Calculated properties

SnPbSi₆ (P-42m, #111) | rev-vdW-DF2 | formation energy: 0.24 eV/atom